r²SCAN gives WCo (R-3m) a distance between nearest cobalt atoms of 2.34 Å, a dNN(W–Co) of 2.46 Å and a distance between nearest tungsten atoms of 2.52 Å.
r2SCAN+rVV10 predicts that HgAg2Rb3Br9 (No. 164) has a dNN(Ag–Br) of 2.66 Å, a dNN(Hg–Br) of 2.73 Å and a dNN(Rb–Br) of 3.79 Å.
r2SCAN+rVV10 gives C10H16N2O9S3 (P-1) a dNN(C–H) of 1.08 Å, a dNN(C–O) of 1.21 Å, a dNN(C–N) of 1.36 Å, a dNN(O–S) of 1.44 Å and a distance between nearest carbon atoms of 1.52 Å.
r²SCAN predicts that AlPd2MgSr2 (No. 72) has a dNN(Pd–Al) of 2.56 Å, a dNN(Mg–Pd) of 2.72 Å and a dNN(Sr–Pd) of 3.18 Å.
r2SCAN+U gives K2UI2Br4 (C2/m) a dNN(U–Br) of 2.78 Å, a dNN(U–I) of 3.04 Å and a dNN(K–Br) of 3.41 Å.
r²SCAN predicts that Zr2MnAl3 (P63/mmc) has a distance between nearest aluminum atoms of 2.63 Å, a dNN(Mn–Al) of 2.65 Å and a dNN(Zr–Al) of 3.07 Å.
r²SCAN predicts that PdMgSr (No. 189) has a dNN(Mg–Pd) of 2.84 Å and a dNN(Sr–Pd) of 3.18 Å.
r²SCAN predicts that ScLiRbF5 (No. 15) has a dNN(Li–F) of 1.91 Å, a dNN(Sc–F) of 2.02 Å and a dNN(Rb–F) of 2.72 Å.
r2SCAN+rVV10 predicts that MgYCsSe3 (No. 63) has a dNN(Mg–Se) of 2.52 Å, a dNN(Y–Se) of 2.89 Å and a dNN(Cs–Se) of 3.62 Å.
r2SCAN+rVV10 gives C24H10Br2F8N4 (P-1) a dNN(C–H) of 1.08 Å, a distance between nearest nitrogen atoms of 1.27 Å, a dNN(C–F) of 1.33 Å, a dNN(C–N) of 1.33 Å, a distance between nearest carbon atoms of 1.35 Å and a dNN(C–Br) of 1.89 Å.
r²SCAN gives PtSc6P2Se3 (No. 12) a dNN(Sc–P) of 2.62 Å, a dNN(Sc–Pt) of 2.65 Å and a dNN(Sc–Se) of 2.73 Å.
r²SCAN predicts that Zn2Mn (No. 141) has a dNN(Mn–Zn) of 2.64 Å and a distance between nearest zinc atoms of 2.65 Å.
r2SCAN+U predicts that UGaBaO5 (No. 15) has a dNN(Ga–O) of 1.86 Å, a dNN(U–O) of 2.11 Å and a dNN(Ba–O) of 2.60 Å.
r²SCAN predicts that CoSbTe (No. 198) has a dNN(Co–Sb) of 2.58 Å and a dNN(Co–Te) of 2.58 Å.
r2SCAN+rVV10 predicts that CsZnPuSe3 (Cmcm) has a dNN(Zn–Se) of 2.43 Å, a dNN(Pu–Se) of 2.92 Å and a dNN(Cs–Se) of 3.60 Å.
r²SCAN predicts that CoFe2Y (No. 166) has a dNN(Fe–Co) of 2.44 Å, a dNN(Y–Fe) of 2.97 Å and a dNN(Y–Co) of 2.98 Å.